DFT results

optPBE-vdW predicts that a Pb_Mg center in Ba2SrMg (P4/mmm, no. 123) (1 in every 8 substituted) has a density of states within about 0.4 eV of the Fermi level of 1.283 states/eV per atom.

r²SCAN predicts that Sr4IrPd (001) (C2/c, no. 15) (12.8 Å thin film) has a surface energy of 0.40 J/m2.

HSEsol predicts that a neutral Cu interstitial in H4MnO2Cl2 (C2/m) (36-atom cell) (remark: not the ground state; doubtful: the moment doesn't fit the electron count, so bands are partly filled on this k-mesh) has a theoretical widest gap near the Fermi level of 3.855 eV, a theoretical gap between filled and empty levels of 0.000 eV, a net spin moment of the cell of 19.25 μB and a largest spin moment on one atom of 4.531 μB.

optB88-vdW predicts that InAlS2 (C2, no. 5) has a hole mass (harmonic mean over directions) of 1.103 m_e.

GGA-PBEsol gives Sr4TiCoO8 (Cmmm) a spin polarisation near the Fermi level of -68.30 % and a largest spin moment on one atom of 0.701 μB.

r²SCAN predicts that a Bi_Si center (5-fold site) in Ca2Pt7GaSi3 (I-4m2, no. 119) (1 in every 6 substituted) has a lattice constant a of 4.061 Å, a lattice constant c of 28.00 Å, a mean distance from the doped site to its 5 nearest neighbours of 2.686 Å and a change in volume per atom of 3.525 %.

GGA-PBEsol predicts that BaCa4Te5 (C2/m, no. 12) has a lowest optical phonon at the zone centre (negative if imaginary) of 53.21 cm⁻¹.

HSEsol gives the (100) surface of BaAuIn2Ge (I4mm) (4.7 Å film) a density of states within about 0.2 eV of the Fermi level of 0.425 states/eV per atom.

LDA predicts that a (100) film of WRh2Co (about 8 Å thick ({0001} on the underlying hexagonal axes), with Cu for the outermost Co) has a density of states within about 0.2 eV of the Fermi level of 0.818 states/eV per atom.

r²SCAN predicts that a neutral As vacancy (site 4 of 4) in In4AlPAs4 (Cm) (30-atom cell) has a mean outward shift of the defect site's first shell of neighbours of -0.203 Å and a largest shift of a host atom of 0.702 Å.

r²SCAN gives Ti2VSi3 (Amm2, no. 38) a lattice constant a of 3.562 Å, a lattice constant b of 3.742 Å, a lattice constant c of 12.47 Å, a density of 4.613 g/cm³, a mean distance to the nearest neighbour of 2.588 Å and a shortest distance between two atoms of 2.584 Å.

r²SCAN predicts that a Zn_Cu center (site 2 of 2) in CuBiO2 (P-1, no. 2) (1 in every 6 substituted) has a lattice constant a of 3.620 Å, a lattice constant b of 5.998 Å, a lattice constant c of 6.764 Å, a mean distance from the doped site to its 2 nearest neighbours of 1.773 Å and a change in volume per atom of 0.511 %.